* Ba5Ga5Sn (space group P-6m2): DFT-PBEsol average volume per atom 30 A^3/atom
* Ba$_2$TaGeO$_6$ (space group #123): DFT-r2SCAN E$_{form}$ -2.8 eV atom⁻¹